## hydroxylated monoclinic HfO2(001), with 7.6 bridging OH per nm², C atom (in C6H16HfN2; bonded to 3 H and N; one of 2 alike) of the adsorbed product of the step O-H* + O-Hf(NEtMe)3* → (O)2Hf(NEtMe)2* + HNEtMe (earlier: Hf(NEtMe)4 binds at O-H and loses NEtMe as HNEtMe), coverage 0.95 per nm²
PBEsol ΔSCF on r2SCAN+rVV10 geometries results
remark: not checked against measurements; the product may have lower forms
core-level C 1s binding-energy shift (relative to C bonded to 3 H and N in gaseous Hf(NEtMe)4): -0.35 eV

## SiO2 (amorphous, 4.1 surface OH per nm²), C atom (in C6H14NSi; bonded to 2 H and 2 C; one of 2 alike) of the adsorbed product of the step O-H* + SiMe3(NC4H8) → O-SiMe2(NC4H8)* + CH4, areal coverage of 0.69 per square nanometer
HSE06 ΔSCF on r2SCAN+rVV10 geometries results
remark: not checked against measurements; one small patch, and a learned potential made the glass; the surface is metastable, as it has a lower form; the product may have lower forms
core-level C 1s binding-energy shift (relative to C bonded to 2 H and 2 C in gaseous SiMe3(NC4H8)): -0.10 eV

## bare Ir(111), C atom (in CH3; bonded to 3 H, and to Ir of the surface; one of 2 alike) of reacted GaMe3 (split into CH3Ga (on Ir) and 2 × CH3 (on Ir)), coverage 0.98 per nm²
r2SCAN ΔSCF on r2SCAN+rVV10 geometries results
remark: not checked against measurements; other products may be lower
core-level C 1s binding-energy shift (relative to C bonded to 3 H and Ga in gaseous GaMe3, after adding the adsorbate-free surface's work function): -1.34 eV
initial-state part of the C 1s shift (relative to C bonded to 3 H and Ga in gaseous GaMe3, after adding the adsorbate-free surface's work function): 1.51 eV
final-state (screening) part of the C 1s shift (relative to C bonded to 3 H and Ga in gaseous GaMe3, after adding the adsorbate-free surface's work function): -2.85 eV

## clean NiSi(010) surface (indexed in Pnma with b as the shortest axis), C atom (bonded to 3 H and Al) of intact adsorbed AlMe3, areal coverage of 0.89 per square nanometer
RPBE ΔSCF on r2SCAN+rVV10 geometries results
remark: not checked against measurements; the thin slab distorts; the surface is metastable, as it has a lower form; at best metastable, as a reacted form is lower
core-level C 1s binding-energy shift (relative to C bonded to 3 H and Al in gaseous AlMe3, after adding the adsorbate-free surface's work function): -1.42 eV